DFT results

Calculations on cubic NbW2Cr in F-43m, #216 with r2SCAN yield a Bader partial charge averaged over Nb sites of 0.75 e, a Bader partial charge averaged over W sites of -0.48 e and a Bader partial charge averaged over Cr sites of 0.21 e.
Calculations on orthorhombic PtCu2Zn8 in Imm2, #44 with r2SCAN yield a Bader partial charge averaged over Pt sites of -1.12 e, a Bader partial charge averaged over Cu sites of -0.25 e and a Bader partial charge averaged over Zn sites of 0.20 e.
Calculations on Sr8Cu4Mn6O15S4 in C2/m with r2SCAN yield a Bader partial charge averaged over Sr sites of 1.58 e, a Bader partial charge averaged over Cu sites of 0.43 e, a Bader partial charge averaged over Mn sites of 1.70 e, a Bader partial charge averaged over O sites of -1.32 e and a Bader partial charge averaged over S sites of -1.18 e.
With r2SCAN+rVV10, we obtain for monoclinic Tl3Pu2ZrS6 in C2/m, #12 a Bader partial charge averaged over Tl sites of 0.60 e, a Bader partial charge averaged over Pu sites of 1.70 e, a Bader partial charge averaged over Zr sites of 2.10 e and a Bader partial charge averaged over S sites of -1.22 e.
With r2SCAN+rVV10, we obtain for orthorhombic CsKSe in Pnma, #62 a Bader partial charge averaged over Cs sites of 0.73 e, a Bader partial charge averaged over K sites of 0.77 e and a Bader partial charge averaged over Se sites of -1.50 e.
Calculations on tetragonal ZrCo4Ge6 in I-42m, #121 with r2SCAN yield a Bader partial charge averaged over Zr sites of 1.66 e, a Bader partial charge averaged over Co sites of -0.38 e and a Bader partial charge averaged over Ge sites of -0.03 e.
With r2SCAN, we obtain for hexagonal Zr3PtAl3Si2 in P-62m, #189 a Bader partial charge averaged over Zr sites of 1.40 e, a Bader partial charge averaged over Pt sites of -3.84 e, a Bader partial charge averaged over Al sites of 1.56 e and a Bader partial charge averaged over Si sites of -2.51 e.
With r2SCAN, we obtain for Ba3CaGe2O6 in P-3m1 a Bader partial charge averaged over Ba sites of 1.54 e, a Bader partial charge averaged over Ca sites of 1.56 e, a Bader partial charge averaged over Ge sites of 1.15 e and a Bader partial charge averaged over O sites of -1.41 e.
Calculations on CrMnIr6 in P4/mmm with r2SCAN yield a Bader partial charge averaged over Cr sites of 1.15 e, a Bader partial charge averaged over Mn sites of 1.01 e and a Bader partial charge averaged over Ir sites of -0.36 e.
With r2SCAN, we obtain for orthorhombic TlSc2IO8 in Cmmm, #65 a Bader partial charge averaged over Tl sites of 1.70 e, a Bader partial charge averaged over Sc sites of 2.16 e, a Bader partial charge averaged over I sites of 3.73 e and a Bader partial charge averaged over O sites of -1.22 e.
With r2SCAN, we obtain for tetragonal BaMgIrGa2 in P4/mmm, #123 a Bader partial charge averaged over Ba sites of 1.02 e, a Bader partial charge averaged over Mg sites of 1.38 e, a Bader partial charge averaged over Ir sites of -2.41 e and a Bader partial charge averaged over Ga sites of 0.01 e.
Calculations on orthorhombic Sc2Co5P3 in Cmc21, #36 with r2SCAN yield a Bader partial charge averaged over Sc sites of 1.55 e, a Bader partial charge averaged over Co sites of -0.06 e and a Bader partial charge averaged over P sites of -0.93 e.
With r2SCAN+rVV10, we obtain for rhombohedral Rb4LiCe3Se8 in R-3m, #166 a Bader partial charge averaged over Rb sites of 0.79 e, a Bader partial charge averaged over Li sites of 0.92 e, a Bader partial charge averaged over Ce sites of 1.87 e and a Bader partial charge averaged over Se sites of -1.21 e.
Calculations on monoclinic Ba2SrIn2 in C2/m, #12 with r2SCAN yield a Bader partial charge averaged over Ba sites of 0.99 e, a Bader partial charge averaged over Sr sites of 1.21 e and a Bader partial charge averaged over In sites of -1.59 e.
Calculations on type-I clathrate Ba4Au3Ge20 with r2SCAN yield a Bader partial charge averaged over Ba sites of 1.40 e, a Bader partial charge averaged over Au sites of -0.80 e and a Bader partial charge averaged over Ge sites of -0.16 e.
With r2SCAN, we obtain for tetragonal Mg4CuGa5 in I4, #79 a Bader partial charge averaged over Mg sites of 1.52 e, a Bader partial charge averaged over Cu sites of -1.00 e and a Bader partial charge averaged over Ga sites of -1.01 e.